DFT results

| Compound | Symmetry | expt. | Theory | Axial thermal expansivity (1/c)(dc/dT) at 300 K from an ML potential [10⁻⁶/K] |
|---|---|---|---|---|
| Mo$_{2}$BP$_{3}$O$_{12}$ | P6$_{3}$/m | - | a learned potential, quasi-harmonic to first order, on a structure that the potential relaxed and DFT didn't | 3.4 |
| MgMnNi4SnGe | F-43m | - | a learned potential, quasi-harmonic to first order, on a structure that the potential relaxed and DFT didn't | 16.4 |
| Ba$_{6}$CeO$_{8}$ | Fm-3m | - | a learned potential, quasi-harmonic to first order, on a structure that the potential relaxed and DFT didn't | 10.8 |
| MnAl2Te4 | I-4 | - | a learned potential, quasi-harmonic to first order, on a structure that the potential relaxed and DFT didn't | 1.9 |
| HfGeO$_{4}$ | I4$_{1}$/a | - | a learned potential, quasi-harmonic to first order, on a structure that the potential relaxed and DFT didn't | 6.3 |
| LuMnCo2 | Fm-3m | - | a learned potential, quasi-harmonic to first order, on a structure that the potential relaxed and DFT didn't | 15.4 |
| BeGaBO$_{4}$ | R3 | - | a learned potential, quasi-harmonic to first order, on a structure that the potential relaxed and DFT didn't | 2.7 |
| Sc6Fe16Ga7 | Fm-3m | - | a learned potential, quasi-harmonic to first order, on a structure that the potential relaxed and DFT didn't | 10.7 |
| rock-salt CoO | Fm-3m | linear thermal expansion coefficient 15 10⁻⁶/K (mean) | a learned potential, quasi-harmonic to first order, on a structure that the potential relaxed and DFT didn't | 10.0 |
| calciotantite (CaTa$_{4}$O$_{11}$) | - | - | a learned potential, quasi-harmonic to first order, on a structure that the potential relaxed and DFT didn't | -2.5 |
| ScAl3Se6 | P622 | - | a learned potential, quasi-harmonic to first order, on a structure that the potential relaxed and DFT didn't | 6.8 |
| Y8SiP6 | Fm-3m | - | a learned potential, quasi-harmonic to first order, on a structure that the potential relaxed and DFT didn't | 8.3 |
| Ca$_{2}$Tm$_{6}$CP$_{6}$ | Fm-3m | - | a learned potential, quasi-harmonic to first order, on a structure that the potential relaxed and DFT didn't | 8.8 |
| Sr$_{4}$Re$_{6}$O$_{19}$ | I23 | - | a learned potential, quasi-harmonic to first order, on a structure that the potential relaxed and DFT didn't | 4.8 |
| CdAl$_{6}$SiSb$_{8}$ | P-42m | - | a learned potential, quasi-harmonic to first order, on a structure that the potential relaxed and DFT didn't | 4.7 |
| BMoO3 | R-3c | - | a learned potential, quasi-harmonic to first order, on a structure that the potential relaxed and DFT didn't | 9.5 |
| YAlTeO$_{6}$ | P312 | - | a learned potential, quasi-harmonic to first order, on a structure that the potential relaxed and DFT didn't | 4.4 |
| CaHf$_{3}$B$_{8}$ | P6/mmm | - | a learned potential, quasi-harmonic to first order, on a structure that the potential relaxed and DFT didn't | 6.8 |
| Sc6Fe15Ga8 | Fm-3m | - | a learned potential, quasi-harmonic to first order, on a structure that the potential relaxed and DFT didn't | 16.0 |
| hexagonal WSi2 | P6222 | WSi2 (tetragonal, I4/mmm): linear thermal expansion coefficient 9.7 10⁻⁶/K (single crystal, along c, 293 to 1073 K) | a learned potential, quasi-harmonic to first order, on a structure that the potential relaxed and DFT didn't | 5.1 |
| BN | Imm2 | BN (phase not stated): linear thermal expansion coefficient 40 10⁻⁶/K (along c, approximate value) | a learned potential, quasi-harmonic to first order, on a structure that the potential relaxed and DFT didn't | 2.2 |
| NaNd$_{4}$Ga$_{6}$Al$_{6}$ | Im-3m | - | a learned potential, quasi-harmonic to first order, on a structure that the potential relaxed and DFT didn't | 15.8 |
| perovskite CaFeO$_{3}$ | Pnma | - | a learned potential, quasi-harmonic to first order, on a structure that the potential relaxed and DFT didn't | 17.8 |
| B1 TiC | - | linear thermal expansion coefficient 7.4 10⁻⁶/K (mean value) | a learned potential, quasi-harmonic to first order, on a structure that the potential relaxed and DFT didn't | 5.4 |
| PmPd$_{5}$P | P4/mmm | - | a learned potential, quasi-harmonic to first order, on a structure that the potential relaxed and DFT didn't | 10.2 |
| YGeSbO6 | P312 | - | a learned potential, quasi-harmonic to first order, on a structure that the potential relaxed and DFT didn't | 4.9 |
| BeGa$_{2}$O$_{4}$ | I-42d | - | a learned potential, quasi-harmonic to first order, on a structure that the potential relaxed and DFT didn't | 2.7 |